Computed values

HfTa2Ga4 [I4/mmm, #139] | r²SCAN | colour CIELAB (L*): 75 | colour CIELAB (a*): 6 | colour CIELAB (b*): 0.00 | colour CIELAB (C*): 6
LaY2Ni2B2N3 [I4/mmm, #139] | r²SCAN | colour CIELAB (L*): 60 | colour CIELAB (a*): -2 | colour CIELAB (b*): -2 | colour CIELAB (C*): 3
PdAuAl [Cmcm, #63] | r²SCAN | colour CIELAB (L*): 85 | colour CIELAB (a*): 5 | colour CIELAB (b*): 28 | colour CIELAB (C*): 29
YScMg2Pd4 [R-3m, #166] | r²SCAN | colour CIELAB (L*): 75 | colour CIELAB (a*): -4 | colour CIELAB (b*): 14 | colour CIELAB (C*): 14
La2Zn3AlGe4 [P-4m2, #115] | r²SCAN | colour CIELAB (L*): 82 | colour CIELAB (a*): 0.00 | colour CIELAB (b*): 1 | colour CIELAB (C*): 1
YTe2S [Cmcm, #63] | r2SCAN+rVV10 | colour CIELAB (L*): 80 | colour CIELAB (a*): 8 | colour CIELAB (b*): 13 | colour CIELAB (C*): 15
Sc2Cu2Si3 [Cmcm] | r²SCAN | colour CIELAB (L*): 77 | colour CIELAB (a*): 1 | colour CIELAB (b*): 1 | colour CIELAB (C*): 2
CaAgAl3 [Cmcm] | r²SCAN | colour CIELAB (L*): 79 | colour CIELAB (a*): 2 | colour CIELAB (b*): -2 | colour CIELAB (C*): 3
MgCoIr [Imma, #74] | r²SCAN | colour CIELAB (L*): 83 | colour CIELAB (a*): -1 | colour CIELAB (b*): 1 | colour CIELAB (C*): 2
Sr2LaPt4Ga3 [P-4m2] | r²SCAN | colour CIELAB (L*): 77 | colour CIELAB (a*): -3 | colour CIELAB (b*): 10 | colour CIELAB (C*): 11
Sc3Cu7Zn2 [R-3m, #166] | r²SCAN | colour CIELAB (L*): 81 | colour CIELAB (a*): 0.00 | colour CIELAB (b*): 17 | colour CIELAB (C*): 17
MgHfRhPd [F-43m, #216] | r²SCAN | colour CIELAB (L*): 67 | colour CIELAB (a*): 7 | colour CIELAB (b*): -1 | colour CIELAB (C*): 7